{"formula": "Al5PBi2Sb2", "sg": "R3m", "case": "-0.8% biaxial strain in the (0001) plane", "xc": "PET-OMat-S (machine-learned potential)", "volume [Å³/atom]": 29}
{"formula": "CaCd2S4Zn", "sg": "R3m", "xc": "HISS", "remark": "doubtful: the cell is unstable against strain in DFT", "elastic constant C44 [GPa]": 1.82, "Poisson's ratio (Hill average)": 0.428}